We ran HSE06 on r2SCAN geometries on an H atom (neighbours Zn at 1.61 Å (which has 3 O), Zn at 1.66 Å (2 O); nearest O at 2.56 and 2.63 Å) at an O vacancy holding one H (charge 0; as H on metal; the missing O was bonded to 1 In and 3 Zn; nearest metals Zn at 1.6 Å, In at 2.1 Å, Zn at 2.1 Å, Zn at 2.1 Å and Zn at 3.1 Å) in amorphous InZnO_x (In/Zn = 1/3) (remark: not checked against measurements; a learned potential made the glass; it may ionize in a larger cell; this form is never the stable one in HSE06) and found that its ¹H isotropic hyperfine coupling constant is 151 MHz, its smallest-magnitude principal value of the ¹H hyperfine tensor is 148 MHz, its intermediate-magnitude principal value of the ¹H hyperfine tensor is 150 MHz and its principal hyperfine parameter A_ii of ¹H (largest in magnitude) is 155 MHz. When an O atom (neighbours Ga at 1.84 Å (which has 4 O), Ga at 1.85 Å (4 O), Zn at 1.98 Å (4 O)) in amorphous GaZnO_x (Ga/Zn = 1/1) (defect-free, quenched sample 1, 1 eV broadening, energy scale calibrated to ZnO's measured peak) is calculated with r2SCAN with a full core hole (remark: such values missed their lab check; a learned potential made the glass), the rising-edge energy at 0.25 Mb in the O K-edge absorption spectrum is 532.79 eV, the center of gravity of the O K-edge absorption from 528 to 548 eV is 538.81 eV, the energy position of peak 1 of 3 in the O K-edge X-ray absorption near-edge structure is 534.9 eV, the energy position of oxygen K-edge XANES peak 2 of 3 is 537.0 eV and the energy of the 3rd of 3 peaks in the O K-edge XAS spectrum is 545.9 eV. We ran r2SCAN+rVV10 on the reaction I* + H* → HI(g) (recombinative desorption) at two bonded surface atoms (Ge-I and Sn-H) on H-terminated Ge(110) except at the reaction site (1.36 nm² cell) (remark: this method missed its lab check on barriers) and found that its forward reaction barrier, E_a,fwd is 1.60 eV, its reverse barrier from the adsorbed products is 0.07 eV and its ΔE‡_overall, largest rise from any state to a subsequent one, desorption step included is 1.93 eV. When Mo on Al's site in wurtzite AlN (space group P63mc) (net spin 0 μB at charge +3 and 1 μB at charge +2) is calculated with DD-r2SCAN + one-dimensional multiphonon theory with HSE06 coupling (remark: other routes probably dominate; the repulsion is overstated; such values missed their lab check badly, and real capture can be far faster), the hole capture cross-section σ_p at 300 K via direct multiphonon emission, defect charge q = +2 before capture is 2.5e-24 cm². When a surface O atom (bonded to H and Hf, and to Al of the adsorbate; 0.1 Å above the adsorbate-free surface's top heavy atom) beside the adsorbed product of the step O-H* + AlMe3 → O-AlMe2* + CH4 on hydroxylated monoclinic HfO2(-111), with 2.3 terminal OH and 2.3 bridging OH per nm² (coverage 0.76 per nm²) is calculated with r2SCAN+rVV10 (remark: the product may have lower forms), the r(O-H) is 0.96 Å, the r(O-Hf) is 2.17 Å and the surface–adsorbate O–Al bond length is 1.85 Å. We ran HSE on S_C associated with H near the interface of SiO2 on 4H-SiC(11-20) (2.2 Å into the 4H-SiC from interface 1) (remark: one site in one model; not checked against measurements) and found that its hydrogen binding energy (> 0 if bound) relative to the interstitial 6.8 Å within 4H-SiC, E_F at mid-gap of 4H-SiC is 2.61 eV and its E_b (positive = bound) vs. H_i at 6.8 Å depth in 4H-SiC, E_F = E_CBM of 4H-SiC is 0.48 eV. When a single Au atom adsorbed on Ag(111) at a biaxial strain of −3% is calculated with r2SCAN+rVV10 (remark: not checked against measurements), the adatom migration barrier for hopping in the most favorable direction is 0.054 eV. We ran HSE06 on r2SCAN+rVV10 geometries on a (110) superlattice of perovskite SrTiO3 and CaTiO3 (3 and 1 cation planes in turn, stress-free) (remark: not checked against measurements) and found that its E − 0.75 E(perovskite SrTiO3) − 0.25 E(perovskite CaTiO3) is 43.6 meV per formula unit. When substitutional silver on the zinc site in cubic zinc sulphide (net spin 2 μB at charge +1 and 1 μB at charge 0) is calculated with DD-r2SCAN, the charge-state transition level (+/0) referenced to the VBM is 0.21 eV and the charge-state transition level (+/0) under the CBM is 3.72 eV. We ran r2SCAN on HSE06 geometries on the manganese-vacancy pair (Mn_Ga–V_Ga) in wurtzite gallium nitride (space group P63mc) (charge -3, spin 2, about Cs symmetry, nucleus: Mn with 4 N at 1.83 to 2.07 Å, part of the defect and with the most spin) (remark: may be spin-contaminated) and found that its atomic spin population (Voronoi partitioning) is 3.833 electrons. We ran HSE on the calcium-silicon pair (Ca_Ga–Si_Ga) in monoclinic gallium(III) oxide (charge +1, spin 1/2, on the Ga site with 4 O at a mean 1.84 Å and the Ga site with 6 O at a mean 2.00 Å, about C1 symmetry, nucleus: Ca with 6 O at 2.18 to 2.32 Å, part of the defect, 2.32 Å from the atom with the most spin) (remark: the isotropic part lacks core polarization) and found that its smallest-magnitude principal value of the ⁴³Ca hyperfine tensor is 1.88 MHz, its ⁴³Ca principal hyperfine constant A_2 (middle in magnitude) is 2.68 MHz and its ⁴³Ca hyperfine tensor eigenvalue of largest absolute value is 2.74 MHz. When CHOH on Rh(100) is calculated with rev-vdW-DF2 (remark: this method missed its lab check), the ΔE_form with CH4, H2O and H2 gases as the energy reference is 0.92 eV. We ran HISS on Cu on Ti's site in rutile TiO2 (space group P42/mnm) (net spin 3 μB at charge 0 and 2 μB at charge -1) (remark: the same atoms are lower as another defect; a real capture probably passes through an excited state; depends on the cell's size; from an extrapolated curve; such barriers missed their lab check, and real ones can be far lower) and found that its classical e⁻ capture barrier (CCD curve crossing, q_initial = 0) is 1.68 eV and its activation barrier for capture of an electron at charge 0, Marcus model is 0.66 eV. We ran HISS on an O vacancy holding one H in amorphous In-Ga-Zn oxide (In:Ga:Zn = 1:1:4) (remark: a learned potential made the glass; not checked against measurements) and found that its σ of the lowest single-hop energy barrier over sites, metal-bound H → hydroxyl, charge +1 is 0.31 eV. We ran PBEsol on HSE06 geometries on a gallium-on-phosphorus antisite in cubic gallium phosphide (charge 0, spin 1, about C3v symmetry, nucleus: P with 4 Ga at 2.36 to 2.37 Å, 3.86 Å from the atom with the most spin, mean of 6 alike) (remark: the ground state is unsure) and found that its atomic spin population (Voronoi partitioning) is 0.066 electrons. When adsorbed HCl + adsorbed O → adsorbed OH + adsorbed Cl over Ni(111) is calculated with rev-vdW-DF2 (remark: this method missed its lab check; the path may rise further; only an estimate, as no saddle converged; the top lies below the separated reactants or products), the activation energy relative to the separately adsorbed reactants is -0.07 eV.